Calculated properties

Task: estimate the PBEsol on rescaled r2SCAN geometries result for a freestanding 1.1-nm-thick (111)-oriented thin film of Rh in No. 225 (5-atomic-layer slab, ordered F adsorption on the top side at a coverage of 8 × 10¹⁴ atoms/cm², conduction along [1-21] at 300 K) (remark: not checked against measurements; for the clean film: functionals differ widely on its moments).
Answer: ballistic conductance ratio G/G_clean (same crystallographic direction) 0.807

Q: What does HSE06-D3(BJ)//r2SCAN+rVV10 give for HfCl4 adsorbed on a full inhibitor layer of benzenethiol (bound by PhSH + NH2* → C6H5S* + NH3; 3.4 per nm²) on amorphous Si3N4 with 4.3×10¹⁴ cm⁻² NH2 and 4.3×10¹⁴ cm⁻² NH (1.16 nm² supercell) (remark: not checked against measurements; one patch of a glass that a learned potential made; the slab has a lower form)?
A: The E_ads of the molecule (negative = bound) is -0.57 eV.

Task: estimate the transition-state theory on HSE06-D3(BJ)//r2SCAN+rVV10 result for bis(cyclopentadienyl)ruthenium adsorbed on a-SiO2 slab with 4.1 surface OH per nm² (at a gas pressure of 10 Pa, in a 1.45 nm² simulation cell) (remark: not checked against measurements; one patch of a glass that a learned potential made; the slab has a lower form).
Answer: log10 θeq of the intact molecule at 250 °C, neglecting reactions -3.4

Task: estimate the ωB97M-V//ωB97X-D3(BJ) result for gaseous SnH(CF3) (name: hydrido(trifluoromethyl)tin).
Answer: energy of the relaxed cation relative to the cation at the neutral geometry -0.49 eV and E(anion//anion) − E(anion//neutral) -0.08 eV